First-principles data

DD-PBE0 on HSE06 geometries run on baddeleyite-type hafnium dioxide, nearest-neighbor Hᵢ–In_Hf pair, charge -1, spin 1/2, about C1 symmetry, nucleus: Hf with 7 O at 2.05 to 2.23 Å, 3.35 Å from the atom with the most spin (remark: hardly checked against measurements for such a metal; this charge is never the stable one; the orbital term is left out, and may be large; the isotropic part lacks core polarization) finished: isotropic ¹⁷⁷Hf hyperfine coupling a = 18.2 MHz, axial ¹⁷⁷Hf hyperfine coupling b (A∥ = a + 2b) = -0.92 MHz
r2SCAN on HSE06 geometries run on HfZrO4 [Pc], Y on Zr's site next to interstitial H, polar orthorhombic phase, Hf and Zr in alternate (001) planes, charge +1, spin 1/2, about C1 symmetry, nucleus: Hf with 7 O at 2.09 to 2.26 Å, 2.1 Å from the atom with the most spin (remark: a lower, rearranged state exists; the isotropic part lacks core polarization) finished: isotropic ¹⁷⁷Hf hyperfine coupling a = -17.6 MHz, axial ¹⁷⁷Hf hyperfine coupling b (A∥ = a + 2b) = -0.47 MHz